Relaxed structures from a DFT study of Li on Al's site in AlN (P63mc)

They can include metastable forms and reference structures, such as a clean host or a free molecule. Learned potentials proposed many of the starting structures, and made any amorphous part.

A periodic cell (Al79LiN80, charge -1, net moment 1 μB), relaxed in HSE06:
160
Lattice="-12.4285 0 0 6.2142 -5.3817 9.9579 -1.5536 13.4542 0" pbc="T T T"
Al -7.76 4.488 -0.001
Al -1.559 4.489 -0.001
Al -9.317 7.165 0
Al -3.113 7.17 -0.001
Al -6.214 12.562 0.001
N -7.752 -0.893 1.905
N -4.66 -0.891 1.905
N -1.568 -0.892 1.905
N -9.308 1.807 1.905
N -6.211 1.796 1.901
N -3.11 1.798 1.902
N -0.012 1.807 1.905
N -10.875 4.483 1.901
N -7.759 4.489 1.902
N -4.661 4.485 1.9
N -1.56 4.489 1.902
N -9.317 7.164 1.902
N -6.212 7.176 1.897
N -3.112 7.167 1.901
N -0.001 7.168 1.902
N -10.869 9.846 1.904
N -1.558 9.847 1.904
N -7.766 9.865 1.9
N -4.662 9.866 1.9
N -10.874 -0.897 2.139
Al -7.765 0.898 2.486
Al -4.661 0.899 2.491
Al -1.556 0.899 2.486
Al -10.874 0.958 2.476
Al -9.314 3.597 2.486
Al -6.212 3.587 2.491
Al -3.109 3.589 2.491
Al -0.006 3.597 2.488
Al -10.874 6.276 2.488
Al -7.761 6.279 2.495
Al -4.665 6.277 2.495
Al -1.556 6.279 2.491
Al -9.316 8.958 2.485
Al -6.213 8.968 2.49
Al -3.113 8.96 2.485
Al 0 8.964 2.486
Al -10.822 11.628 2.475
Al -1.605 11.628 2.476
Al -7.76 11.66 2.487
Al -4.668 11.661 2.487
N -9.315 -1.799 4.386
N -6.211 -1.796 4.388
N -3.11 -1.795 4.389
N -0.007 -1.799 4.387
N -7.765 0.898 4.39
N -4.661 0.897 4.393
N -1.556 0.899 4.391
N 1.553 0.906 4.387
N -9.32 3.593 4.388
N -6.213 3.587 4.388
N -3.108 3.589 4.391
N -0.002 3.593 4.391
N -7.763 6.28 4.391
N -4.664 6.278 4.391
N -1.555 6.279 4.39
N 1.554 6.278 4.388
N -9.319 8.966 4.385
N -6.214 8.966 4.388
N -3.11 8.966 4.385
N 0 8.966 4.389
Al -7.762 -0.896 4.978
Al -4.661 -0.9 4.983
Al -1.559 -0.896 4.977
Al 1.554 -0.898 4.962
Al -9.316 1.799 4.977
Al -6.213 1.796 4.982
Al -3.109 1.796 4.982
Al -0.005 1.799 4.977
Al -7.765 4.488 4.986
Al -4.663 4.487 4.987
Al -1.557 4.488 4.985
Al 1.556 4.487 4.982
Al -9.317 7.174 4.984
Al -6.214 7.176 5.008
Al -3.112 7.174 4.985
Al 0 7.173 4.982
Al -7.766 9.862 4.983
Al -4.663 9.863 4.983
Al -1.556 9.858 4.977
Al 1.556 9.858 4.977
N -6.219 -3.587 6.872
N -3.101 -3.586 6.872
N 0.001 -3.588 6.876
N 3.106 -3.588 6.876
N -7.769 -0.897 6.876
N -4.66 -0.9 6.882
N -1.552 -0.897 6.876
N 1.554 -0.897 6.867
N -6.213 1.79 6.881
N -3.107 1.791 6.88
N 0 1.796 6.877
N 3.107 1.793 6.876
N -7.766 4.478 6.874
N -4.661 4.477 6.875
N -1.555 4.485 6.883
N 1.555 4.486 6.882
N -9.325 7.178 6.873
N -6.214 7.175 6.899
N -3.103 7.178 6.874
N 0 7.175 6.878
Al -6.215 -1.8 7.476
Al -3.106 -1.8 7.476
Al 0.001 -1.795 7.464
Al 3.107 -1.795 7.464
Al -7.768 0.897 7.469
Al -4.661 0.894 7.472
Al -1.553 0.896 7.468
Al 1.554 0.896 7.464
Al -6.214 3.591 7.475
Al -3.112 3.589 7.479
Al 0.001 3.592 7.472
Al 3.112 3.59 7.477
Al -7.771 6.276 7.516
Al -4.657 6.276 7.517
Al -1.558 6.283 7.479
Al 1.558 6.283 7.478
Al -6.214 8.974 7.516
Al -3.111 8.966 7.473
Al 0 8.968 7.469
Al 3.112 8.967 7.473
N -1.546 -4.48 9.371
N 1.554 -4.478 9.369
N 4.653 -4.478 9.371
N -4.661 -4.36 9.359
N -6.232 -1.773 9.372
N -3.089 -1.772 9.373
N 0.004 -1.793 9.365
N 3.103 -1.791 9.366
N -4.66 0.892 9.371
N -1.545 0.896 9.367
N 1.55 0.89 9.364
N 4.655 0.898 9.369
N -6.215 3.576 9.372
N -3.096 3.561 9.374
N 0.001 3.588 9.369
N 3.095 3.563 9.373
N -7.872 6.217 9.359
N -4.557 6.216 9.36
N -1.534 6.283 9.374
N 1.534 6.284 9.373
Li -6.214 7.175 9.72
Al -6.201 -3.59 9.947
Al -3.12 -3.59 9.947
Al -4.656 4.495 9.947
Al 4.656 4.496 9.946
Al -3.119 7.165 9.947
Al 3.119 7.166 9.947
Al -0.002 -3.589 9.955
Al 3.109 -3.587 9.956
Al -4.661 -0.906 9.952
Al 1.552 -0.899 9.956
Al -6.215 1.793 9.956
Al 0.002 1.797 9.955
Al -1.558 4.488 9.952
Al 1.558 4.491 9.952

A periodic cell (Al79LiN80, net moment 2 μB), relaxed in HSE06:
160
Lattice="-12.4285 0 0 6.2142 -5.3817 9.9579 -1.5536 13.4542 0" pbc="T T T"
Al -6.22 1.792 0
Al -3.114 1.809 0.001
Al -7.761 4.486 0.003
Al -4.664 4.486 0.001
Al -1.56 4.494 0.001
Al -12.421 7.163 -0.001
Al -9.313 7.163 0.003
Al -6.212 7.178 0
Al -3.112 7.166 0
Al -1.541 9.796 0.02
Al -4.659 9.868 0
Al -6.22 12.565 0.002
Al -3.156 12.607 0.023
N -7.753 -0.896 1.904
N -4.654 -0.893 1.901
N -1.558 -0.889 1.906
N -9.312 1.803 1.904
N -6.211 1.794 1.901
N -3.108 1.798 1.902
N -0.013 1.81 1.907
N -10.876 4.483 1.901
N -7.76 4.488 1.906
N -4.66 4.487 1.901
N -1.56 4.492 1.903
N -9.315 7.165 1.906
N -6.21 7.177 1.901
N -3.109 7.175 1.899
N 0 7.172 1.901
N -10.868 9.847 1.905
N -7.763 9.866 1.9
N -4.656 9.87 1.9
N -1.551 9.856 1.904
N -10.877 -0.899 2.119
Al -7.765 0.898 2.487
Al -4.66 0.9 2.492
Al -1.555 0.91 2.5
Al -10.877 0.96 2.483
Al -9.316 3.595 2.485
Al -6.21 3.586 2.489
Al -3.109 3.592 2.493
Al -0.007 3.601 2.491
Al -10.874 6.275 2.488
Al -7.76 6.278 2.495
Al -4.662 6.278 2.493
Al -1.555 6.28 2.493
Al -9.311 8.959 2.486
Al -6.212 8.97 2.491
Al -3.114 8.96 2.496
Al 0.01 8.961 2.498
Al -10.821 11.627 2.482
Al -1.605 11.629 2.51
Al -7.758 11.66 2.488
Al -4.669 11.66 2.497
N -9.318 -1.797 4.388
N -6.21 -1.794 4.388
N -3.106 -1.794 4.392
N -0.006 -1.798 4.399
N -7.766 0.898 4.389
N -4.659 0.895 4.392
N -1.555 0.898 4.395
N 1.551 0.903 4.389
N -9.323 3.589 4.387
N -6.21 3.584 4.387
N -3.106 3.588 4.391
N -0.002 3.592 4.393
N -7.762 6.281 4.4
N -4.66 6.279 4.391
N -1.556 6.28 4.392
N 1.551 6.279 4.388
N -9.319 8.971 4.385
N -6.211 8.97 4.39
N -3.107 8.969 4.39
N -0.001 8.968 4.394
Al -7.761 -0.895 4.978
Al -4.66 -0.898 4.985
Al -1.561 -0.893 4.99
Al 1.556 -0.896 4.973
Al -9.316 1.796 4.976
Al -6.211 1.792 4.98
Al -3.109 1.796 4.985
Al -0.005 1.8 4.982
Al -7.764 4.477 4.966
Al -4.66 4.485 4.983
Al -1.557 4.487 4.985
Al 1.553 4.486 4.978
Al -9.325 7.179 4.966
Al -6.205 7.181 4.991
Al -3.109 7.174 4.988
Al -0.002 7.173 4.982
Al -7.765 9.866 4.981
Al -4.661 9.866 4.988
Al -1.555 9.857 4.99
Al 1.555 9.861 4.98
N -6.22 -3.585 6.873
N -3.104 -3.588 6.879
N -0.001 -3.589 6.884
N 3.104 -3.586 6.878
N -7.769 -0.896 6.876
N -4.659 -0.9 6.883
N -1.552 -0.897 6.883
N 1.552 -0.897 6.873
N -6.213 1.789 6.88
N -3.105 1.791 6.882
N 0.001 1.796 6.88
N 3.106 1.792 6.876
N -7.765 4.473 6.865
N -4.66 4.477 6.875
N -1.554 4.485 6.884
N 1.556 4.486 6.88
N -9.329 7.182 6.865
N -6.21 7.178 6.898
N -3.106 7.177 6.879
N -0.001 7.176 6.88
Al -7.769 6.277 7.391
Al -6.216 -1.795 7.474
Al -3.107 -1.798 7.48
Al 0 -1.795 7.471
Al 3.106 -1.791 7.466
Al -7.767 0.896 7.467
Al -4.658 0.893 7.472
Al -1.553 0.897 7.473
Al 1.553 0.896 7.466
Al -6.208 3.583 7.465
Al -3.108 3.586 7.477
Al 0 3.59 7.47
Al 3.108 3.586 7.461
Al -4.654 6.269 7.508
Al -1.557 6.28 7.475
Al 1.552 6.281 7.462
Al -6.219 8.981 7.509
Al -3.113 8.966 7.478
Al -0.001 8.97 7.471
Al 3.108 8.976 7.465
N 4.462 6.163 9.292
N -1.553 -4.485 9.375
N 1.555 -4.48 9.371
N 4.652 -4.468 9.369
N -4.677 -4.372 9.362
N -6.232 -1.768 9.371
N -3.094 -1.778 9.376
N 0.004 -1.794 9.371
N 3.102 -1.785 9.367
N -4.656 0.892 9.372
N -1.543 0.894 9.371
N 1.552 0.897 9.366
N 4.657 0.903 9.368
N -6.206 3.573 9.369
N -3.092 3.56 9.374
N 0.007 3.589 9.37
N 3.104 3.58 9.365
N -4.573 6.208 9.362
N -1.535 6.279 9.372
N 1.553 6.282 9.366
Li -6.11 7.24 9.788
Al -6.208 -3.571 9.954
Al -3.121 -3.589 9.952
Al -4.66 -0.904 9.955
Al -4.643 4.48 9.954
Al -1.554 4.484 9.954
Al -3.117 7.164 9.952

A periodic cell (Al79LiN80, charge +1, net moment 3 μB), relaxed in HSE06:
160
Lattice="-12.4285 0 0 6.2142 -5.3817 9.9579 -1.5536 13.4542 0" pbc="T T T"
Al -12.489 1.833 0.037
Al -9.261 1.834 0.036
Al -6.202 1.803 0.002
Al -3.12 1.804 0.003
Al -10.874 4.486 0.004
Al -7.756 4.495 0.004
Al -4.662 4.487 0.003
Al -1.564 4.493 0.002
Al -12.429 7.159 0.003
Al -9.316 7.161 0.005
Al -6.212 7.177 0.004
Al -3.114 7.163 0.004
Al -10.873 9.794 0.035
Al -1.557 9.794 0.035
Al -7.764 9.863 0.005
Al -4.664 9.863 0.005
Al -9.262 12.591 0.036
Al -6.214 12.564 0.006
Al -3.167 12.592 0.037
N -10.875 -0.897 1.928
N -7.762 -0.893 1.91
N -4.66 -0.897 1.902
N -1.559 -0.892 1.91
N -9.314 1.797 1.909
N -6.214 1.792 1.9
N -3.107 1.793 1.901
N -0.006 1.798 1.91
N -10.875 4.482 1.901
N -7.767 4.485 1.905
N -4.66 4.484 1.904
N -1.553 4.484 1.9
N -9.32 7.173 1.905
N -6.213 7.176 1.909
N -3.108 7.174 1.905
N 0 7.175 1.901
N -10.876 9.859 1.909
N -7.767 9.867 1.905
N -4.66 9.868 1.905
N -1.552 9.859 1.909
Al -10.875 0.889 2.481
Al -7.764 0.9 2.507
Al -4.66 0.898 2.495
Al -1.557 0.9 2.508
Al -9.323 3.592 2.497
Al -6.213 3.586 2.489
Al -3.105 3.587 2.491
Al 0 3.593 2.5
Al -10.876 6.276 2.49
Al -7.767 6.278 2.493
Al -4.66 6.276 2.492
Al -1.553 6.277 2.49
Al -9.318 8.967 2.495
Al -6.214 8.97 2.491
Al -3.11 8.967 2.495
Al 0 8.964 2.506
Al -10.883 11.665 2.48
Al -7.764 11.66 2.499
Al -4.664 11.66 2.499
Al -1.545 11.665 2.48
N -9.318 -1.795 4.387
N -6.213 -1.79 4.393
N -3.108 -1.79 4.393
N -0.003 -1.795 4.388
N -7.767 0.898 4.398
N -4.66 0.897 4.393
N -1.554 0.898 4.398
N 1.553 0.902 4.388
N -9.324 3.588 4.392
N -6.214 3.583 4.388
N -3.104 3.585 4.39
N 0 3.59 4.396
N -7.768 6.278 4.402
N -4.66 6.278 4.401
N -1.551 6.277 4.389
N 1.551 6.277 4.389
N -9.323 8.971 4.39
N -6.214 8.971 4.401
N -3.105 8.971 4.39
N 0 8.968 4.397
Al -7.771 -0.897 4.98
Al -4.66 -0.895 4.983
Al -1.55 -0.896 4.981
Al 1.553 -0.896 4.966
Al -9.325 1.792 4.98
Al -6.213 1.79 4.983
Al -3.107 1.792 4.983
Al 0.002 1.795 4.982
Al -7.769 4.473 4.967
Al -4.659 4.473 4.965
Al -1.553 4.483 4.981
Al 1.552 4.484 4.982
Al -9.331 7.178 4.966
Al -6.214 7.175 4.963
Al -3.098 7.178 4.966
Al 0 7.174 4.98
Al -7.775 9.873 4.968
Al -4.653 9.873 4.968
Al -1.552 9.87 4.979
Al 1.552 9.87 4.979
N -6.222 -3.585 6.869
N -3.098 -3.584 6.87
N 0.001 -3.586 6.881
N 3.106 -3.587 6.88
N -7.769 -0.897 6.88
N -4.66 -0.9 6.883
N -1.551 -0.896 6.881
N 1.553 -0.896 6.874
N -6.213 1.79 6.883
N -3.107 1.791 6.883
N 0.001 1.795 6.882
N 3.106 1.792 6.881
N -7.766 4.474 6.87
N -4.661 4.474 6.869
N -1.555 4.485 6.883
N 1.555 4.486 6.883
N -9.328 7.181 6.869
N -6.214 7.175 6.903
N -3.1 7.181 6.869
N 0 7.176 6.88
Al -7.78 6.27 7.392
Al -4.647 6.27 7.392
Al -6.214 8.985 7.393
Al -6.217 -1.789 7.463
Al -3.103 -1.788 7.464
Al 0.003 -1.79 7.465
Al 3.103 -1.79 7.465
Al -7.77 0.896 7.466
Al -4.659 0.895 7.47
Al -1.55 0.897 7.467
Al 1.552 0.895 7.466
Al -6.214 3.58 7.463
Al -3.103 3.582 7.465
Al 0 3.586 7.47
Al 3.103 3.582 7.464
Al -1.549 6.277 7.463
Al 1.549 6.278 7.463
Al -3.101 8.973 7.462
Al 0 8.971 7.464
Al 3.101 8.974 7.462
N -4.661 -4.262 9.302
N -4.471 6.168 9.301
N 4.471 6.168 9.301
N -1.548 -4.481 9.368
N 1.553 -4.485 9.368
N 4.654 -4.48 9.369
N -6.22 -1.782 9.365
N -3.1 -1.781 9.368
N 0.002 -1.792 9.37
N 3.104 -1.791 9.369
N -4.659 0.895 9.372
N -1.549 0.899 9.371
N 1.55 0.896 9.37
N 4.658 0.899 9.369
N -6.214 3.58 9.369
N -3.1 3.577 9.369
N 0 3.588 9.373
N 3.099 3.577 9.369
N -1.545 6.276 9.367
N 1.545 6.277 9.367
Li -6.215 7.177 9.88

A periodic cell (Al79LiN80, net moment 2 μB), relaxed in HSE06:
160
Lattice="-12.4285 0 0 6.2142 -5.3817 9.9579 -1.5536 13.4542 0" pbc="T T T"
Al -12.49 1.817 0.033
Al -9.265 1.828 0.037
Al -10.877 4.484 0.001
Al -12.436 7.17 -0.001
Al -9.321 7.164 -0.001
Al -3.113 7.17 -0.001
Al -10.885 9.801 0.029
Al -7.769 9.865 0.001
Al -9.271 12.593 0.038
Al -6.209 12.56 0.003
Li -12.546 12.49 0.057
N -7.758 -0.891 1.913
N -4.661 -0.896 1.902
N -1.554 -0.895 1.901
N -9.311 1.802 1.912
N -6.214 1.793 1.898
N -3.107 1.792 1.899
N -0.001 1.796 1.911
N -10.875 4.483 1.899
N -7.767 4.486 1.896
N -4.66 4.483 1.899
N -1.552 4.482 1.898
N -9.322 7.174 1.897
N -6.214 7.175 1.899
N -3.108 7.171 1.902
N 0 7.175 1.899
N -10.875 9.864 1.907
N -7.769 9.867 1.901
N -4.662 9.867 1.9
N -1.552 9.864 1.9
N -10.851 -0.882 1.993
Al -10.868 0.886 2.499
Al -7.764 0.9 2.508
Al -4.659 0.897 2.49
Al -1.554 0.889 2.494
Al -9.321 3.595 2.498
Al -6.214 3.587 2.486
Al -3.105 3.585 2.485
Al 0.001 3.59 2.497
Al -10.877 6.279 2.488
Al -7.767 6.279 2.486
Al -4.661 6.277 2.486
Al -1.553 6.278 2.485
Al -9.322 8.968 2.491
Al -6.212 8.97 2.485
Al -3.102 8.973 2.478
Al -0.007 8.972 2.493
Al -10.883 11.672 2.498
Al -7.762 11.66 2.497
Al -4.654 11.663 2.484
Al -1.531 11.673 2.467
N -9.305 -1.801 4.406
N -6.211 -1.791 4.392
N -3.108 -1.79 4.386
N -0.005 -1.797 4.391
N -7.767 0.899 4.4
N -4.661 0.898 4.391
N -1.553 0.899 4.394
N 1.556 0.916 4.406
N -9.321 3.593 4.391
N -6.216 3.584 4.382
N -3.104 3.586 4.385
N -0.001 3.593 4.394
N -7.769 6.278 4.383
N -4.662 6.277 4.391
N -1.552 6.277 4.385
N 1.553 6.278 4.386
N -9.322 8.967 4.385
N -6.215 8.969 4.391
N -3.106 8.97 4.38
N 0.001 8.968 4.392
Al -7.766 -0.898 4.986
Al -4.658 -0.896 4.978
Al -1.549 -0.898 4.973
Al 1.556 -0.895 4.951
Al -9.322 1.8 4.988
Al -6.213 1.794 4.982
Al -3.106 1.792 4.978
Al 0.001 1.798 4.983
Al -7.767 4.484 4.978
Al -4.661 4.475 4.962
Al -1.554 4.486 4.978
Al 1.554 4.487 4.984
Al -9.323 7.174 4.976
Al -6.221 7.172 4.967
Al -3.102 7.179 4.96
Al 0.002 7.175 4.977
Al -7.775 9.869 4.965
Al -4.654 9.871 4.959
Al -1.553 9.87 4.972
Al 1.555 9.864 4.982
N -6.223 -3.586 6.864
N -3.101 -3.586 6.861
N -0.001 -3.589 6.877
N 3.106 -3.591 6.882
N -7.766 -0.897 6.885
N -4.66 -0.9 6.88
N -1.554 -0.896 6.877
N 1.554 -0.897 6.869
N -6.213 1.791 6.881
N -3.108 1.792 6.879
N -0.002 1.797 6.884
N 3.109 1.795 6.885
N -7.765 4.477 6.866
N -4.662 4.474 6.861
N -1.557 4.485 6.88
N 1.554 4.485 6.882
N -9.327 7.179 6.865
N -6.218 7.172 6.881
N -3.103 7.18 6.861
N -0.002 7.174 6.877
Al -4.661 6.273 7.392
Al -6.217 8.97 7.393
Al -6.216 -1.795 7.463
Al -3.104 -1.793 7.46
Al 0.004 -1.792 7.456
Al 3.104 -1.794 7.46
Al -7.769 0.897 7.469
Al -4.662 0.895 7.468
Al -1.553 0.897 7.464
Al 1.554 0.895 7.462
Al -6.22 3.587 7.465
Al -3.109 3.585 7.462
Al 0.001 3.59 7.47
Al 3.11 3.59 7.475
Al -7.784 6.269 7.496
Al -1.553 6.28 7.461
Al 1.556 6.28 7.472
Al -3.105 8.971 7.457
Al -0.001 8.967 7.463
Al 3.104 8.963 7.465
N -4.657 -4.254 9.292
N -7.859 6.224 9.329
N -4.463 6.168 9.29
N -1.55 -4.48 9.366
N 1.549 -4.485 9.366
N 4.652 -4.487 9.367
N -6.219 -1.789 9.366
N -3.101 -1.784 9.364
N 0 -1.793 9.363
N 3.104 -1.797 9.366
N -4.663 0.894 9.369
N -1.552 0.898 9.366
N 1.549 0.891 9.366
N 4.657 0.893 9.369
N -6.221 3.579 9.366
N -3.105 3.578 9.366
N -0.005 3.589 9.37
N 3.096 3.568 9.373
N -1.553 6.279 9.366
N 1.532 6.28 9.369
Al 0.011 -3.58 9.956
Al 3.101 -3.592 9.955
Al -1.544 -0.888 9.955
Al 1.553 -0.898 9.954
Al 4.651 -0.894 9.956
Al 0.002 1.796 9.954
Al 1.556 4.486 9.953
Al 4.647 4.5 9.95
Al 3.117 7.155 9.952

A periodic cell (Al79LiN80, charge -1, net moment 1 μB), relaxed in HSE06:
160
Lattice="-12.4285 0 0 6.2142 -5.3817 9.9579 -1.5536 13.4542 0" pbc="T T T"
Al -9.317 7.165 -0.001
Al -6.214 12.562 0
N -7.752 -0.893 1.904
N -4.66 -0.891 1.904
N -1.568 -0.892 1.904
N -9.308 1.807 1.904
N -6.211 1.797 1.901
N -3.11 1.798 1.902
N -0.012 1.808 1.905
N -10.875 4.483 1.9
N -7.759 4.489 1.901
N -4.661 4.485 1.899
N -1.56 4.489 1.902
N -9.317 7.165 1.901
N -6.212 7.176 1.896
N -3.112 7.167 1.901
N -0.001 7.169 1.901
N -10.869 9.846 1.903
N -1.558 9.847 1.903
N -7.766 9.865 1.9
N -4.661 9.867 1.899
N -10.874 -0.897 2.138
Al -7.765 0.898 2.486
Al -4.661 0.899 2.49
Al -1.556 0.899 2.486
Al -10.874 0.958 2.475
Al -9.314 3.597 2.486
Al -6.212 3.588 2.491
Al -3.109 3.59 2.491
Al -0.006 3.597 2.487
Al -10.874 6.276 2.488
Al -7.761 6.279 2.494
Al -4.664 6.277 2.494
Al -1.556 6.279 2.491
Al -9.316 8.958 2.484
Al -6.213 8.968 2.489
Al -3.113 8.96 2.485
Al 0 8.965 2.485
Al -10.822 11.628 2.474
Al -1.605 11.629 2.475
Al -7.76 11.66 2.486
Al -4.668 11.661 2.486
N -9.315 -1.799 4.385
N -6.211 -1.795 4.388
N -3.11 -1.795 4.388
N -0.007 -1.798 4.386
N -7.765 0.898 4.389
N -4.661 0.897 4.392
N -1.556 0.899 4.39
N 1.554 0.906 4.386
N -9.32 3.593 4.387
N -6.213 3.587 4.388
N -3.108 3.589 4.39
N -0.002 3.594 4.391
N -7.763 6.28 4.39
N -4.664 6.279 4.39
N -1.555 6.279 4.389
N 1.554 6.279 4.388
N -9.319 8.966 4.384
N -6.214 8.966 4.387
N -3.11 8.967 4.384
N 0 8.967 4.388
Al -7.762 -0.896 4.977
Al -4.661 -0.899 4.982
Al -1.559 -0.896 4.977
Al 1.554 -0.898 4.961
Al -9.316 1.799 4.977
Al -6.213 1.796 4.982
Al -3.109 1.796 4.981
Al -0.004 1.799 4.976
Al -7.765 4.488 4.985
Al -4.663 4.487 4.987
Al -1.557 4.488 4.984
Al 1.556 4.488 4.982
Al -9.317 7.174 4.984
Al -6.214 7.176 5.007
Al -3.112 7.174 4.985
Al 0 7.173 4.981
Al -7.766 9.862 4.982
Al -4.663 9.863 4.983
Al -1.556 9.858 4.977
Al 1.556 9.858 4.977
N -6.219 -3.586 6.872
N -3.101 -3.586 6.872
N 0.001 -3.588 6.876
N 3.106 -3.588 6.876
N -7.769 -0.897 6.875
N -4.66 -0.9 6.882
N -1.552 -0.896 6.875
N 1.554 -0.897 6.866
N -6.213 1.791 6.88
N -3.106 1.792 6.879
N 0.001 1.796 6.876
N 3.107 1.793 6.875
N -7.766 4.478 6.874
N -4.661 4.478 6.875
N -1.555 4.485 6.883
N 1.555 4.486 6.881
N -9.325 7.179 6.872
N -6.214 7.175 6.899
N -3.103 7.178 6.873
N 0 7.175 6.877
Al -6.215 -1.8 7.475
Al -3.106 -1.8 7.476
Al 0.001 -1.795 7.463
Al 3.107 -1.795 7.463
Al -7.768 0.897 7.468
Al -4.66 0.895 7.472
Al -1.553 0.897 7.468
Al 1.554 0.896 7.463
Al -6.214 3.591 7.475
Al -3.112 3.589 7.479
Al 0.001 3.592 7.471
Al 3.112 3.591 7.476
Al -7.771 6.276 7.516
Al -4.657 6.276 7.517
Al -1.558 6.283 7.478
Al 1.558 6.283 7.477
Al -6.214 8.974 7.515
Al -3.111 8.967 7.473
Al 0 8.968 7.468
Al 3.112 8.967 7.472
N -1.546 -4.479 9.37
N 1.554 -4.478 9.368
N 4.653 -4.478 9.371
N -4.661 -4.36 9.358
N -6.232 -1.772 9.372
N -3.089 -1.772 9.372
N 0.004 -1.793 9.365
N 3.103 -1.791 9.365
N -4.66 0.893 9.371
N -1.544 0.896 9.366
N 1.55 0.89 9.364
N 4.655 0.898 9.368
N -6.214 3.576 9.372
N -3.096 3.561 9.374
N 0.001 3.588 9.369
N 3.095 3.563 9.372
N -7.872 6.217 9.358
N -4.557 6.216 9.359
N -1.534 6.283 9.373
N 1.534 6.285 9.373
Li -6.214 7.176 9.721
Al -6.201 -3.59 9.946
Al -3.12 -3.59 9.946
Al -4.656 4.495 9.946
Al 4.656 4.497 9.946
Al -3.119 7.165 9.946
Al 3.119 7.166 9.946
Al -0.002 -3.589 9.955
Al 3.109 -3.587 9.955
Al -4.661 -0.906 9.952
Al -1.545 -0.893 9.957
Al 1.552 -0.899 9.956
Al 4.655 -0.892 9.957
Al -6.215 1.793 9.955
Al 0.002 1.797 9.954
Al 3.102 1.788 9.957
Al -1.558 4.489 9.951
Al 1.558 4.491 9.951

A periodic cell (Al79LiN80, charge -2), relaxed in HSE06:
160
Lattice="-12.4285 0 0 6.2142 -5.3817 9.9579 -1.5536 13.4542 0" pbc="T T T"
Al -12.429 7.18 0
Al -9.319 7.168 0
Li -12.428 12.557 0.013
Al -6.214 12.561 0.005
N -7.758 -0.896 1.909
N -4.66 -0.894 1.908
N -1.562 -0.895 1.909
N -9.313 1.803 1.909
N -6.212 1.795 1.9
N -3.109 1.797 1.902
N -0.007 1.803 1.911
N -10.875 4.485 1.901
N -7.761 4.487 1.898
N -4.661 4.484 1.894
N -1.558 4.488 1.901
N -9.318 7.168 1.901
N -6.212 7.175 1.891
N -3.111 7.17 1.898
N 0 7.172 1.903
N -10.871 9.854 1.907
N -7.766 9.865 1.898
N -4.661 9.867 1.898
N -1.557 9.855 1.907
N -10.874 -0.897 2.077
Al -10.874 0.876 2.475
Al -7.774 0.892 2.484
Al -4.661 0.897 2.489
Al -1.547 0.893 2.485
Al -9.319 3.585 2.485
Al -6.214 3.585 2.486
Al -3.107 3.588 2.488
Al -0.001 3.585 2.487
Al -10.875 6.277 2.488
Al -7.763 6.279 2.488
Al -4.662 6.278 2.487
Al -1.555 6.281 2.488
Al -9.324 8.97 2.484
Al -6.213 8.971 2.484
Al -3.104 8.971 2.483
Al 0 8.977 2.485
Al -10.893 11.67 2.475
Al -7.771 11.662 2.487
Al -4.656 11.663 2.487
Al -1.534 11.67 2.475
N -9.295 -1.81 4.408
N -6.208 -1.796 4.39
N -3.113 -1.795 4.39
N -0.026 -1.81 4.408
N -7.765 0.898 4.393
N -4.66 0.898 4.393
N -1.556 0.899 4.394
N 1.554 0.928 4.409
N -9.318 3.597 4.388
N -6.213 3.586 4.382
N -3.108 3.589 4.388
N -0.004 3.598 4.394
N -7.763 6.279 4.382
N -4.663 6.276 4.381
N -1.555 6.28 4.387
N 1.554 6.279 4.388
N -9.317 8.963 4.383
N -6.214 8.966 4.38
N -3.112 8.963 4.382
N 0 8.967 4.392
Al 1.554 -0.898 4.908
Al -7.764 -0.902 4.979
Al -4.661 -0.901 4.982
Al -1.557 -0.902 4.979
Al -9.321 1.801 4.978
Al -6.215 1.795 4.981
Al -3.107 1.795 4.981
Al 0.001 1.8 4.978
Al -7.764 4.489 4.982
Al -4.663 4.487 4.983
Al -1.557 4.49 4.984
Al 1.556 4.488 4.982
Al -9.316 7.175 4.981
Al -6.213 7.177 4.997
Al -3.113 7.175 4.982
Al 0 7.176 4.981
Al -7.766 9.862 4.98
Al -4.662 9.863 4.98
Al -1.56 9.862 4.978
Al 1.56 9.862 4.979
N -6.22 -3.588 6.866
N -3.1 -3.588 6.866
N 0.001 -3.595 6.881
N 3.107 -3.594 6.882
N -7.762 -0.895 6.882
N -4.66 -0.9 6.884
N -1.558 -0.894 6.881
N 1.554 -0.897 6.852
N -6.212 1.792 6.88
N -3.109 1.794 6.88
N -0.004 1.8 6.882
N 3.112 1.798 6.881
N -7.763 4.479 6.867
N -4.663 4.478 6.867
N -1.557 4.487 6.883
N 1.556 4.487 6.882
N -9.323 7.179 6.866
N -6.213 7.175 6.877
N -3.104 7.179 6.866
N 0 7.172 6.879
Al 0.004 -1.794 7.449
Al 3.104 -1.794 7.45
Al 1.555 0.893 7.448
Al -6.214 -1.806 7.479
Al -3.107 -1.805 7.479
Al -7.766 0.897 7.469
Al -4.661 0.894 7.473
Al -1.555 0.897 7.468
Al -6.214 3.595 7.475
Al -3.116 3.594 7.481
Al 0 3.594 7.472
Al 3.117 3.595 7.479
Al -7.762 6.281 7.519
Al -4.665 6.281 7.52
Al -1.562 6.286 7.481
Al 1.563 6.285 7.48
Al -6.214 8.964 7.519
Al -3.114 8.964 7.474
Al 0 8.966 7.47
Al 3.115 8.964 7.475
N -4.661 -4.353 9.34
N -7.878 6.213 9.34
N -4.55 6.212 9.34
N -1.548 -4.481 9.371
N 1.554 -4.479 9.371
N 4.655 -4.48 9.372
N -6.232 -1.774 9.375
N -3.089 -1.773 9.375
N 0.005 -1.794 9.359
N 3.103 -1.791 9.36
N -4.661 0.892 9.372
N -1.546 0.897 9.368
N 1.551 0.89 9.358
N 4.657 0.898 9.37
N -6.214 3.578 9.37
N -3.097 3.561 9.375
N 0.001 3.591 9.37
N 3.096 3.565 9.374
N -1.534 6.286 9.375
N 1.534 6.287 9.375
Al 1.552 -0.9 9.948
Al 0.004 1.798 9.948
Al -6.191 -3.599 9.954
Al -3.13 -3.6 9.953
Al -0.006 -3.591 9.953
Al 3.113 -3.589 9.953
Al -4.661 -0.909 9.954
Al -1.546 -0.896 9.953
Al 4.656 -0.894 9.955
Al 3.102 1.79 9.953
Al -4.659 4.509 9.953
Al -1.561 4.492 9.952
Al 1.561 4.494 9.952
Al 4.659 4.51 9.952
Al -3.132 7.161 9.954
Al 3.132 7.162 9.954
